r2SCAN+rVV10 run on single Y atom on freestanding monolayer h-BN with a single B vacancy whose 3 rim atoms are exchanged for O, as-landed position, N_sheet = 71 with PBC finished: energy of the highest occupied state referenced to the atom-side vacuum level = -3.14 eV, lowest unoccupied level relative to vacuum on the atom side = -1.96 eV
HSE06+rVV10 on r2SCAN+rVV10 geometries run on one Li atom on free-standing monolayer 1H-WS2 with two neighbouring S vacancies in the upper face, where it lands from above, in a periodic sheet of 79 atoms finished: energy of the highest occupied state referenced to the atom-side vacuum level = -5.01 eV, lowest unoccupied level relative to vacuum on the atom side = -4.11 eV
HSE06+rVV10 on r2SCAN+rVV10 geometries run on lone tin atom on a free-standing one-layer 1T-HfS₂ membrane with two S vacancies, one in each face and as near each other as possible, as-landed position, N_sheet = 46 with PBC (remark: the spin state depends on the k-mesh) finished: energy of the highest occupied state referenced to the atom-side vacuum level = -5.08 eV, lowest unoccupied level relative to vacuum on the atom side = -4.80 eV
r2SCAN+rVV10 run on one In atom on free-standing monolayer 1H-WSe2 with two neighbouring Se vacancies in the upper face, where it lands from above, in a periodic sheet of 79 atoms finished: energy of the highest occupied state referenced to the atom-side vacuum level = -4.74 eV, lowest unoccupied level relative to vacuum on the atom side = -4.20 eV
r2SCAN+rVV10 run on single Na adatom on a free-standing pristine InSe monolayer, as-landed position, N_sheet = 64 with PBC (remark: the spin state depends on the k-mesh) finished: energy of the highest occupied state referenced to the atom-side vacuum level = -3.63 eV, lowest unoccupied level relative to vacuum on the atom side = -3.57 eV
HSE06+rVV10 on r2SCAN+rVV10 geometries run on one Re atom on defect-free freestanding single-layer 1H-WS₂, as-landed position, N_sheet = 81 with PBC finished: energy of the highest occupied state referenced to the atom-side vacuum level = -5.20 eV, lowest unoccupied level relative to vacuum on the atom side = -4.00 eV
HSE06+rVV10 on r2SCAN+rVV10 geometries run on free-standing monolayer h-BN with a four-atom hole (one N and its three neighbours) whose 6 rim atoms are replaced by O, in a periodic sheet of 68 atoms finished: HOMO level (vacuum level = 0) = -6.80 eV, energy of the lowest unoccupied state referenced to the vacuum level = -1.04 eV
HSE06+rVV10 on r2SCAN+rVV10 geometries run on one magnesium atom on free-standing monolayer 1H-WSe₂ with one tungsten vacancy, adsorbed from above, 80-atom sheet supercell finished: energy of the highest occupied state referenced to the atom-side vacuum level = -5.40 eV, lowest unoccupied level relative to vacuum on the atom side = -4.79 eV
HSE06+rVV10 on r2SCAN+rVV10 geometries run on one Sr atom on free-standing pristine hexagonal bilayer SiO2, where it lands, in a periodic sheet of 84 atoms finished: energy of the highest occupied state referenced to the atom-side vacuum level = -3.02 eV, lowest unoccupied level relative to vacuum on the atom side = -2.21 eV
HSE06+rVV10 on r2SCAN+rVV10 geometries run on one Mo atom on a perfect, vacancy-free 1T-PtS₂ ML sheet (freestanding), as-landed position, N_sheet = 48 with PBC finished: energy of the highest occupied state referenced to the atom-side vacuum level = -5.32 eV, lowest unoccupied level relative to vacuum on the atom side = -4.47 eV
r2SCAN+rVV10 run on one Li atom on a substrate-free 1H-MoS₂ single layer with an isolated S vacancy in the upper atomic plane of S, adsorbed from above, 80-atom sheet supercell finished: energy of the highest occupied state referenced to the atom-side vacuum level = -5.08 eV, lowest unoccupied level relative to vacuum on the atom side = -4.49 eV
HSE06+rVV10 on r2SCAN+rVV10 geometries run on one W atom on suspended single-layer 1H-MoS₂ with a pair of neighbouring V_S in the upper face, adsorbed from above, 79-atom sheet supercell finished: energy of the highest occupied state referenced to the atom-side vacuum level = -5.67 eV, lowest unoccupied level relative to vacuum on the atom side = -4.47 eV